Calculated properties

HfSnSiGeO8 (Imm2) was studied in SevenNet-0 (machine-learned potential) (remark: without LO-TO splitting), where its ω_max(Γ) equals 828 cm⁻¹.